First-principles data

| Compound | Space group | System | Functional | Remark | Result |
|---|---|---|---|---|---|
| gaseous La(NH2)3 | - | name: triamidolanthanum | PBE0-D3(BJ)//ωB97X-D3(BJ) | not checked against measurements | vertical ionization energy 7.75 eV; adiabatic IE 7.38 eV; adiabatic electron affinity EA_ad 0.27 eV; first VDE of the corresponding monoanion 0.46 eV |
| O vacancy holding one H in amorphous In-Ga oxide (In:Ga = 1:1) | - | q = -1, H–In = 1.83 and 2.01 Å, nearest O at 2.33 Å from H | r2SCAN | a learned potential made the glass; this method's wavenumbers just missed their lab check | highest hydrogen mode frequency, harmonic 1464 1/cm; Bader charge of H -0.46 e |
| tausonite (SrTiO₃) | - | Si in an interstitial position, using elemental reference phases for the atomic chemical potentials | rev-vdW-DF2 with HSE06 band edges | a lower state may be missing; not checked against measurements | energy of defect formation with the Fermi level at the gap centre -1.44 eV; equilibrium charge state for a mid-gap Fermi level 4 e |
| adlayer of Cp on Ni/Si-terminated NiSi(010) (axes b < a < c) | - | surface cell area 1.16 nm² | r²SCAN+rVV10//rev-vdW-DF2 | not checked against measurements | E_f per adsorbate at 0.9 nm⁻² (average, referenced to CH₄(g) and H₂(g)) 4.59 eV; E_f per adsorbate at 1.7 nm⁻² (average, referenced to CH₄(g) and H₂(g)) 4.84 eV; E_f per adsorbate at 2.6 nm⁻² (average, referenced to CH₄(g) and H₂(g)) 4.98 eV; E_f per adsorbate at 3.5 nm⁻² (average, referenced to CH₄(g) and H₂(g)) 5.22 eV |
| low-density non-crystalline InGaZnO₄ (mass density 5.24 g/cm³) | - | Ga atom (bonded to 4 O; 3.97 Å from the defect) at an O vacancy (charge 0; the missing O was bonded to 1 Ga and 3 Zn; nearest metals Ga at 1.6 Å, Zn at 1.7 Å, Zn at 2.5 Å, Zn at 2.6 Å and Zn at 3.7 Å) | HSE06 on r²SCAN geometries | such values missed their lab check; a learned potential made the glass | ⁷¹Ga C_Q -12.6 MHz |
| *H₂O → *OH + *H on Mo(110) predosed with oxygen to 10.7 atoms nm⁻² | - | surface cell area 1.12 nm² | optB88-vdW//rev-vdW-DF2 | the same calculation in rev-vdW-DF2 missed its lab check on clean surfaces' barriers; the layer has a lower arrangement that the search missed; counts from the reactant's rearranged layer | transition-state energy relative to that on the clean surface, both referenced to the gas phase 0.29 eV |
| amorphous MoO₃ with 4.1 OH/nm² (model of the native oxide on Mo) | - | reaction [C4H9S]* + MoO2Cl2 → Cl* + [C4H9S]MoO2Cl at a full inhibitor layer of butanethiol (bound by BuSH + OH* → C4H9S* + H2O; 4.1 per nm²), less one molecule per cell,, 1.46 nm² supercell | HSE06-D3(BJ)//r²SCAN+rVV10 | not checked against measurements; from a constrained structure, not a true saddle; one patch of a glass that a learned potential made | ΔETS (vs. separated reactants) 0.37 eV; activation energy Ea referenced to the adsorbed state 1.41 eV |
| adsorbate-free Ru (0001) facet | - | F atom (bonded to C; one of 3 alike) of intact adsorbed CF3, adsorbate coverage of 0.99 per nm² | PBEsol ΔSCF on r²SCAN+rVV10 geometries | its lab check passed, but had no case like this | EB(F 1s) (EF = 0, calibrated to one experimental line) 685.82 eV |
| diamond cubic Si | Fd-3m | N on Si's site | G₀W₀@r²SCAN + r²SCAN relaxation energies | not converged with the cell's size; not checked against measurements | acceptor level (0/1-) above Ev 1.03 eV |
| amorphous phase of In-Ga-Zn-O with 1:3:2 cation stoichiometry | - | Ga atom (bonded to 4 O; 2.39 Å from the defect) at interstitial H (charge +1; as a hydroxyl; nearest metals Ga at 2.4 Å, Zn at 2.5 Å, Zn at 2.8 Å, Zn at 2.9 Å and Zn at 2.9 Å) | r2SCAN | not checked against measurements; a learned potential made the glass; without the cell's charged background, about 0.2 eV higher per unit of positive charge; with the core hole its sign may differ | ΔEB(Ga 1s, initial state) with respect to the pristine-film Ga average 0.37 eV; initial-state chemical shift of the Ga 1s XPS binding energy from the same atom's defect-free value 0.23 eV |
| non-crystalline In-Zn oxide of metal composition In:Zn = 2:1 | - | O atom (bonded to 2 In and 1 Zn at 1.87 to 2.17 Å), pristine structure from quench run 1 | r²SCAN with semicore states | such values missed their lab check; a learned potential made the glass | NQCC C_Q for ¹⁷O 5.19 MHz |
| H-transfer step from adsorbed NH₂NH to the Ir(211) surface, NH₂NH* → NHNH* + H* | - | - | RPBE//rev-vdW-DF2 | not checked against measurements | ΔrE for separately adsorbed species -0.76 eV |
| As2 Lu1 Ni4 | P4₂/mnm, #136 | r²SCAN geometry | HSE06 + Boltzmann transport with a constant mean free path | the same calculation in r2SCAN missed its lab check; the mean Hall coefficient's sign depends on the scattering that is assumed; so anisotropic that a polycrystal's value can lie far from the mean | weak-field ordinary Hall coefficient at 295 K with the magnetic field along the a axis -0.401 ×10⁻¹⁰ m³/C; weak-field ordinary Hall constant at 295 K for a c-axis field (positive if hole-like) -0.552 ×10⁻¹⁰ m³/C; direction-averaged ordinary low-field Hall coefficient RH at 295 K (negative for electrons) -0.451 ×10⁻¹⁰ m³/C |
| the gas-phase reaction Hf(NMe2)3(OEt) → Hf(NMe2)3(OH) + C2H4 | - | - | transition-state theory on ωB97M-V//PBE0-D3(BJ) | not checked against measurements | log10[k∞(200 °C)/s⁻¹] -17.9; log10[k∞(300 °C)/s⁻¹] -12.4; log10[k∞(400 °C)/s⁻¹] -8.6 |
| the reaction CHOH* → COH* + H* on Si-terminated tetragonal MoSi2(112) | - | - | optB88-vdW//rev-vdW-DF2 | not checked against measurements; the surface itself rearranges | ΔrE for separately adsorbed species -0.04 eV |
| second transition structure along the aqueous pathway for H₃PO₄-facilitated Si–N scission by water in silicon nitride modeled as a Si(NHSiH₃)(NH₂)₂-NHSiH₃ cluster | - | 3 further explicit waters, etchant at 1 mol/L, associative path; at this point: H transfer | ωB97M-V/SMD//B3LYP-D4 | - | Wiberg bond index of the Si–N bond to the leaving group 0.75; net atomic charge of the silicon centre from intrinsic atomic orbitals 1.72 e; IAO atomic charge on the departing N atom -1.18 e |
| Ge(110) surface with all other surface sites capped by H | - | reaction P(SiH3)3(g) → P(SiH3)2* + SiH3* (dissociative adsorption) at two bonded surface atoms (bare Ge and bare Ge), 1.36 nm² surface cell | transition-state theory on r²SCAN+rVV10 | this method missed its lab check on barriers | log k (base 10, s⁻¹) referenced to the adsorbed state, T = 300 °C 9.6; log k (base 10, s⁻¹) referenced to the adsorbed state, T = 400 °C 10.0; log k (base 10, s⁻¹) referenced to the adsorbed state, T = 500 °C 10.3 |
| vapor-phase conversion of InCl₃ and CH₃ into InCl₂ and CH₃Cl by an abstraction mechanism | - | - | ωB97X-D3(BJ) | - | first reactant's reacting In–Cl bond length 2.28 Å; MBO(In–Cl) for the reacting bond in the first reactant 1.06; q(In) (Hirshfeld, reactant 1) 0.67 e |
| wurtzite GaN | P63mc | interstitial Fe, charge +1, spin 3/2, about C3v symmetry | HSE06 | - | total net spin on iron atoms 2.77 electrons; total net spin on gallium atoms 0.02 electrons; total net spin on nitrogen atoms 0.20 electrons |
| amorphous phase of In-Ga-Zn-O with 5:1:6 cation stoichiometry | - | In atom (neighbours O at 2.01, 2.04, 2.22 and 2.51 Å; H at 1.89 Å; nearest metal In at 3.22 Å; 1.89 Å from the defect) at an O vacancy holding one H (charge +1; as H on metal; the missing O was bonded to 2 In and 2 Zn; nearest metals Zn at 2.0 Å, In at 2.2 Å, Zn at 2.2 Å, In at 2.3 Å and Ga at 3.7 Å) | LAK on r²SCAN geometries | such values missed their lab check, which had only other elements; a learned potential made the glass | ¹¹⁵In quadrupolar coupling constant C_Q -426 MHz; EFG tensor asymmetry 0.21 |
| a free-standing (211) film of 4 cation layers cut from antipolar orthorhombic (Pbca) ZrO2 | - | indexed on a 10.1 × 5.3 × 5.1 Å cell, bare | r²SCAN+rVV10 | not checked against measurements | cation interlayer distance d_1,2, counted from the surface and averaged over the two sides of the slab 2.969 Å; cation interlayer distance d_2,3, counted from the surface and averaged over the two sides of the slab 2.967 Å |
| PhSH adsorbed on diamond(100)-(2×1), with one H on each dimer atom | - | not dissociated, surface concentration 0.99E14 cm-2 | r²SCAN+rVV10 | not checked against measurements | Ead (negative values indicate attraction to the surface) -0.52 eV |
| C1 Si1 | P6₃mc, #186 | stacking fault denoted (4,3) in Zhdanov's notation, lying in the (0001) plane, polytype 6H (Ramsdell), Zhdanov stacking sequence running towards the Si face | r2SCAN | not checked against measurements | planar fault energy 0.6 mJ/m² |
| gas-phase dissociative electron attachment e⁻ + ZnMe(OiPr) → ZnMe⁻ + OiPr | - | - | ωB97M-V//ωB97X-D3(BJ) | not checked against measurements | minimum energy thermochemically required for the reaction at 0 K 2.99 eV |
| bare GaP(110) | - | reaction Al(CH3)3(g) → Al(CH3)2* + CH3* (dissociative adsorption; Al(CH3)2 goes to the P atom and CH3 to the Ga atom) at two bonded surface atoms (bare Ga and bare P), 1.25 nm² supercell | rev-vdW-DF2//r²SCAN+rVV10 | not checked against measurements | adsorption energy E_ads of the reactant (negative = exothermic) -1.14 eV; ΔE from reactants at infinite separation to product -1.35 eV |
| α-quartz SiO₂ | - | substitutional As impurity at the Si site, μ_tot(q = +1) = 0 μB, μ_tot(q = 0) = 1 μB | r2SCAN | one charge is never the lowest (negative U); such barriers missed their lab check, and real ones can be far lower | Eb,p (classical, CC diagram, q = 0 before capture) 0.12 eV; Marcus hole-capture barrier, q = 0 0.09 eV |
| oxygen segregated at the Mo(110)∥Si-terminated 3C-SiC(111) coincidence interface | - | areal solute density 1/0.84 nm⁻², commensurate 6:5 surface cells, θ = 19.5°, ε(SiC) = 2.3%, 0.2% | RPBE | the same calculation in r2SCAN missed its lab check; an idealized interface, with no sites tried inside the SiC | Rice-Wang change in work of separation per solute atom, solute on the Mo fracture surface (negative if embrittling) -2.08 eV |
| alpha-BeO | - | substitutional Si impurity at the Be site, uncharged defects, concentration 1×10^20 cm^-3 | PBEsol (partly with r²SCAN force constants) + T-matrix and Boltzmann transport | the same calculation in r2SCAN missed its lab check; rough, as a distortion around the defect is nearly unstable | mode-averaged phonon-defect scattering rate at 3 THz with only the interatomic force constants (IFCs) perturbed 360 ns⁻¹; mode-averaged phonon-defect scattering rate at 4 THz with only the interatomic force constants (IFCs) perturbed 48 ns⁻¹; mode-averaged phonon-defect scattering rate at 6 THz with only the interatomic force constants (IFCs) perturbed 220 ns⁻¹; mode-averaged phonon-defect scattering rate at 8 THz with only the interatomic force constants (IFCs) perturbed 140 ns⁻¹; mode-averaged phonon-defect scattering rate at 12 THz with only the interatomic force constants (IFCs) perturbed 140 ns⁻¹; mode-averaged phonon-defect scattering rate at 16 THz with only the interatomic force constants (IFCs) perturbed 150 ns⁻¹ |
| anatase TiO2 with 1 In for Ti and 1 F for O in 8 formula units | - | lowest arrangement found, stress-free | r²SCAN+rVV10 | this method missed its lab check; these methods wrongly put other TiO2 phases below rutile | relative phase energy E − E(rutile) 37.3 meV per formula unit |
| O diffusion along the Σ5 (001) twist grain boundary in fcc Rh | - | - | r2SCAN | this method missed its lab check | activation energy Q for diffusion parallel to [310], incl. any defect formation 1.21 eV; activation energy Q for diffusion parallel to [1̄30], incl. any defect formation 1.21 eV; activation energy in the easiest direction minus the bulk value -0.32 eV; activation energy in the easiest direction minus the bulk value, plus the segregation energy -1.66 eV |
| polar Pca2₁ Hf₀.₅Zr₀.₅O₂ with cation-site fractions of 6.25% Ge and 6.25% Ti | - | stress-free, Hf₁₄Zr₁₄Ge₂Ti₂O₆₄ SQS supercell, one configuration | r²SCAN+rVV10 | not checked against measurements | calculated E_gap (counting any defect levels) 3.4 eV |
| the gas-phase reaction SiH3N(C(CH3)(NCH3))(CH3) → SiHN(C(CH3)(NCH3))(CH3) + H2 | - | - | ωB97M-V//PBE0-D3(BJ) | not checked against measurements | ΔHr(T = 298 K) 115.7 kJ mol⁻¹ |